DFT results

Formula	Case	Theory	q$_{Bader}$ of the reacting In atom at the TS [e]	q$_{Bader}$ of the reacting N atom at the TS [e]	q$_{Bader}$ of the reacting H atom at the TS [e]	q$_{Bader}$ of the reacting C atom at the TS [e]
otherwise unpassivated GaN(10$\bar{1}$0) surface	reaction CH3* + H* → CH4(g) (recombinative desorption) at two bonded surface atoms (In-CH3 and N-H), 1.32 nm² cell	r2SCAN+rVV10	1.61	-1.59	0.35	-0.42